DFT results

With LDA, we obtain for the bismuth gallium oxide BiGaO₃ in No. 8 a calculated minimum direct energy gap of 2.917 eV. Calculations on SnCu in R-3m with r²SCAN yield an in-plane ρλ product of 6.723 10⁻¹⁶ Ω m², a ρλ along the c-axis of 11.19 10⁻¹⁶ Ω m² and an energy relative to the P63/mmc phase of 201.2 meV atom⁻¹. Calculations on HfPd₂Zn intermetallic in No. 194 with LAK yield a volume of 17.6 A^3/atom. Calculations on the copper gallium nitride Cu₆Ga₂N in No. 225 with MS2 yield a volume of 11.7 A^3/atom. Calculations on the magnesium cadmium zinc selenide MgCd₂Zn₃Se₆ in No. 8 with DD-RSH-CAM yield a calculated band gap E_g of 2.36 eV. Calculations on Ba₂MgCu intermetallic in No. 160 with GGA-PBEsol yield a Debye temperature from elastic constants of 102.2 K. Calculations on NiO in R-3m (-2.25% uniaxial strain along [11-20], other dimensions held) with DD-PBE0 yield a net magnetization of 0.00 Bohr magnetons per atom. With optB86b-vdW, we obtain for Ba3IrO6 in C2/m (remark: not the ground state) a near-Fermi-level density of states (DOS, window half-width ≈ 0.2 eV) of 0.324 states/eV per atom, a spin polarization near the Fermi level of 74.80 % and a maximum site-projected spin moment of 1.525 μ_B. Calculations on WMoPt2 in P4/mmm with r²SCAN yield an in-plane ρλ product of 7.120 10⁻¹⁶ Ω m² and a ρλ along the c-axis of 10.29 10⁻¹⁶ Ω m². With r²SCAN, we obtain for In3AlAs3Bi in R3m a density of 5.705 g/cm^3, a mean nearest-neighbor separation of 2.641 Å, an a of 4.342 Å, a c-axis length of 43.07 Å and a Bi-site bond length averaged over the 4 nearest neighbours of 2.788 Å. With GGA-PBEsol, we obtain for Mg₂HgZnTeS₃ in No. 8 a volume of 24.4 A^3/atom. Calculations on the cobalt nickel aluminum germanide Co₂Ni₄AlGe₅ in No. 139 with PET-OMat-S (machine-learned potential) (remark: without LO-TO splitting) yield an ω_max(Γ) of 287 cm^-1. Calculations on CsBrI2 in R-3m with r²SCAN yield a calculated band gap E_g of 1.85 eV. Calculations on the hafnium titanium phosphide HfTi₃P₄ in No. 221 with HSE (remark: without LO-TO splitting) yield an ω_max(Γ) of 414 cm^-1. With GGA-PBEsol, we obtain for L21 TiCu₂Al ((001)-plane biaxial strain: +0.8%) (remark: without LO-TO splitting) an ω_max(Γ) of 299 cm^-1. Calculations on D019 Mn₃Ge ((112̄0)-plane biaxial strain: -2.4%) with r²SCAN (remark: without LO-TO splitting) yield an ω_max(Γ) of 289 cm^-1. Calculations on Sr₅Se₃STe in No. 8 with PET-MAD-S 1.6 (machine-learned potential) yield a polycrystalline transverse sound velocity of 2.537 km s⁻¹ and a Debye temperature from elastic constants of 265.1 K. Calculations on NaInBr4 in I-4 with LDA (remark: doubtful) yield a hole eff. mass (directional harmonic avg.) of 1.405 m_0. Calculations on Sr₂Ru₄Ge₂AsP in No. 38 ((100)-plane biaxial strain: -1%) with PBEsol+DMFT yield a maximum dynamically screened moment of a d shell in the paramagnetic state of 0.095 μ_B, a maximum instantaneous local moment of a d shell of 1.429 μ_B and a quasiparticle mass renormalisation of 1.115. Calculations on elpasolite K₂LiAlH₆ (pressure: 3 GPa) with LDA (remark: without LO-TO splitting) yield an ω_max(Γ) of 1574 cm^-1. Calculations on Hf₂WS₃Se₃ in No. 156 with rVV10 yield a volume of 22.7 A^3/atom. Calculations on Ga4NP2As in Cm (+1.2% biaxial strain in the (001) plane) with GFN1-xTB (tight binding) yield a lowest zone-center optical phonon frequency (negative if imaginary) of 63.53 cm^-1. Calculations on Zr₂TiNi intermetallic in No. 123 with EAM (force field) (remark: without LO-TO splitting) yield an ω_max(Γ) of 247 cm^-1. Calculations on B₃As₂Sb in No. 156 (-2.25% (101̄0) biaxial strain, out-of-plane dimension fixed) with GW (G0W0 from r2SCAN) yield a calculated minimum direct energy gap of 2.338 eV.